DFT results

According to r2SCAN+rVV10, the removal of one surface atom as Mo(g) on initially bare Mo(110), after adsorbing 3.6 S per nm² (0.84 nm² cell) (remark: not checked against measurements; an upper bound) has an energy cost of removal at the easiest site found, with any ligands abstracted from the surface of 7.27 eV. At the RPBE//r2SCAN+rVV10 level, the removal of one surface atom as SF4(g) on single-layer MoS2 with 2.9 adsorbed F atoms per nm² (1.40 nm² supercell) (remark: not checked against measurements; a rebuilt layer, which a real surface needn't reach; an upper bound; its electronic state is in doubt) shows an energy cost of removal at the easiest site found, with any ligands abstracted from the surface of 6.70 eV. According to RPBE//r2SCAN+rVV10, the removal of one surface atom as AlI(g) on I-covered Al(110) at a coverage of 1.1 I atoms/nm², starting from the clean surface (0.90 nm² supercell) (remark: not checked against measurements; an upper bound) has an energy cost of removal at the easiest site found, with any ligands abstracted from the surface of 1.78 eV. At the rev-vdW-DF2//r2SCAN+rVV10 level, the removal of one surface atom as MgF2(g) on initially bare MgO(100), after adsorbing 11.4 HF per nm² (1.41 nm² cell) (remark: not checked against measurements; a rebuilt layer, which a real surface needn't reach; an upper bound) shows an energy cost of removal at the easiest site found, with any ligands abstracted from the surface of 5.08 eV. At the HSE06//r2SCAN+rVV10 level, the removal of one surface atom as InF3(g) on initially bare InP(110), after adsorbing 4.1 HF per nm² (1.47 nm² cell) (remark: not checked against measurements; a rebuilt layer, which a real surface needn't reach; an upper bound) shows an energy cost of removal at the easiest site found, with any ligands abstracted from the surface of 3.68 eV. At the RPBE//r2SCAN+rVV10 level, the removal of one surface atom as ZnF2(g) on rearranged fluorinated (10-10)-oriented wurtzite ZnO surface with F, after adsorption of 0.7 × 10¹⁴ HF molecules/cm² (1.34 nm² supercell) (remark: not checked against measurements; a rebuilt layer, which a real surface needn't reach; an upper bound) shows an energy cost of removal at the easiest site found, with any ligands abstracted from the surface of 2.07 eV. At the HSE06//r2SCAN+rVV10 level, the removal of one surface atom as GeF2(g) on originally adsorbate-free Ge(100) with buckled dimer rows in p(2×2) order, with 7.8 F nm⁻² added by adsorption (1.28 nm² supercell) (remark: not checked against measurements; a rebuilt layer, which a real surface needn't reach; an upper bound) shows an energy cost of removal at the easiest site found, with any ligands abstracted from the surface of 1.74 eV. According to rev-vdW-DF2//r2SCAN+rVV10, the removal of one surface atom as SiF4(g) on initially bare CoSi2(111), ending in a Si-Co-Si trilayer, after adsorbing 24.6 F per nm² (1.10 nm² cell) (remark: not checked against measurements; a rebuilt layer, which a real surface needn't reach; an upper bound; r2SCAN+rVV10's magnetism here may be an artefact) has an energy cost of removal at the easiest site found, with any ligands abstracted from the surface of -0.18 eV. According to r2SCAN+rVV10, the removal of one surface atom as H2O(g) on HF-modified α-Al2O3(0001) (2.9 molecules/nm² adsorbed on the bare surface) (1.37 nm² supercell) (remark: not checked against measurements; an upper bound) has an energy cost of removal at the easiest site found, with any ligands abstracted from the surface of 2.77 eV. At the rev-vdW-DF2//r2SCAN+rVV10 level, the removal of one surface atom as H2O(g) on rearranged form of amorphous SiO2 with free OH, after adsorbing 4.1 HF per nm² (1.45 nm² cell) (remark: not checked against measurements; a rebuilt layer, which a real surface needn't reach; an upper bound; one patch of a glass that a learned potential made) shows an energy cost of removal at the easiest site found, with any ligands abstracted from the surface of 0.79 eV. According to RPBE//r2SCAN+rVV10, the removal of one surface atom as SiCl(g) on H-terminated Si(111) surface, one H atop each top Si atom, after Cl substitution of 0.9 H nm⁻² (1.15 nm² supercell) (remark: not checked against measurements; an upper bound) has an energy cost of removal at the easiest site found, with any ligands abstracted from the surface of 5.21 eV. According to r2SCAN+rVV10, the removal of one surface atom as GeH2(g) on Si0.5Ge0.5(100)-(2×1) bearing one H on each dimer atom, following adsorption of 3.3 HCl per square nanometre (1.23 nm² supercell) (remark: not checked against measurements; a rebuilt layer, which a real surface needn't reach; an upper bound; one random arrangement of the alloy) has an energy cost of removal at the easiest site found, with any ligands abstracted from the surface of 2.96 eV. According to HSE06//r2SCAN+rVV10, the removal of one surface atom as H2O(g) on HF-adsorbed bixbyite Y2O3(111) (1.5 HF/nm², initially bare) (1.94 nm² supercell) (remark: not checked against measurements; an upper bound) has an energy cost of removal at the easiest site found, with any ligands abstracted from the surface of 3.09 eV. At the r2SCAN+rVV10 level, the removal of one surface atom as RuO2Cl2(g) on Cl/O/Ru(0001) coadsorption system (11.9 Cl/nm² added to 1/4 ML of hcp-site O in a 2×2 pattern) (1.01 nm² supercell) (remark: not checked against measurements; a rebuilt layer, which a real surface needn't reach; an upper bound) shows an energy cost of removal at the easiest site found, with any ligands abstracted from the surface of 3.94 eV. According to HSE06//r2SCAN+rVV10, the removal of one surface atom as NH3(g) on β-Si3N4(0001) (6.0 NH2 nm⁻², 6.0 NH nm⁻²) covered with 5.3 nm⁻² of adsorbed HCl (1.50 nm² supercell) (remark: not checked against measurements; an upper bound) has an energy cost of removal at the easiest site found, with any ligands abstracted from the surface of 0.94 eV. At the RPBE//r2SCAN+rVV10 level, the removal of one surface atom as HfCl4(g) on aminated (001) face of monoclinic-phase HfO2 carrying 3.8 bridge-bonded NH2 and 3.8 bridge-bonded OH per square nanometer, after adsorbing 5.7 molecules of HCl per square nanometer (1.05 nm² supercell) (remark: not checked against measurements; a rebuilt layer, which a real surface needn't reach; an upper bound; the starting surface has a lower form) shows an energy cost of removal at the easiest site found, with any ligands abstracted from the surface of 0.75 eV. According to RPBE//r2SCAN+rVV10, the removal of one surface atom as Ni(g) on N-covered Ni(100) at a coverage of 12.5 N atoms/nm², starting from the clean surface (0.96 nm² supercell) (remark: not checked against measurements; a lower structure may exist; a rebuilt layer, which a real surface needn't reach; an upper bound; its electronic state is in doubt; the slab may be too thin) has an energy cost of removal at the easiest site found, with any ligands abstracted from the surface of 4.84 eV. According to RPBE//r2SCAN+rVV10, the removal of one surface atom as NH3(g) on H adsorbed on clean AlN(10-10), coverage 6.5 nm⁻² (0.93 nm² supercell) (remark: not checked against measurements; an upper bound) has an energy cost of removal at the easiest site found, with any ligands abstracted from the surface of 4.82 eV. According to r2SCAN+rVV10, the removal of one surface atom as TiF(g) on TiN(111), with a full layer of O in the places of the next N, after adsorbing 9.7 F per nm² (0.93 nm² supercell) (remark: not checked against measurements; a rebuilt layer, which a real surface needn't reach; an upper bound) has an energy cost of removal at the easiest site found, with any ligands abstracted from the surface of 7.91 eV. According to r2SCAN+rVV10, the removal of one surface atom as CuF2(g) on F-covered Cu(111) at a coverage of 27.3 F atoms/nm², starting from the clean surface (0.66 nm² supercell) (remark: not checked against measurements; a rebuilt layer, which a real surface needn't reach; an upper bound) has an energy cost of removal at the easiest site found, with any ligands abstracted from the surface of 3.52 eV. At the RPBE//r2SCAN+rVV10 level, the removal of one surface atom as GaF3(g) on restructured, fluorinated β-Ga2O3(010) surface bearing terminal and bridging fluorine, after uptake of 5.8 HF molecules per nm² (1.37 nm² supercell) (remark: not checked against measurements; a rebuilt layer, which a real surface needn't reach; an upper bound) shows an energy cost of removal at the easiest site found, with any ligands abstracted from the surface of 1.39 eV. According to r2SCAN+rVV10, the removal of one surface atom as Pt(g) on O-covered Pt(111) at a coverage of 5.0 O atoms/nm², starting from the clean surface (0.80 nm² supercell) (remark: not checked against measurements; an upper bound) has an energy cost of removal at the easiest site found, with any ligands abstracted from the surface of 6.77 eV. At the RPBE//r2SCAN+rVV10 level, the removal of one surface atom as Ag(g) on Cl-covered Ag(111) at a coverage of 20.8 Cl atoms/nm², starting from the clean surface (0.86 nm² supercell) (remark: not checked against measurements; a rebuilt layer, which a real surface needn't reach; an upper bound) shows an energy cost of removal at the easiest site found, with any ligands abstracted from the surface of 2.20 eV. According to HSE06//r2SCAN+rVV10, the removal of one surface atom as InF3(g) on initially bare bixbyite In2O3(111), after adsorbing 5.1 HF per nm² (1.78 nm² cell) (remark: not checked against measurements; a rebuilt layer, which a real surface needn't reach; an upper bound) has an energy cost of removal at the easiest site found, with any ligands abstracted from the surface of 3.72 eV.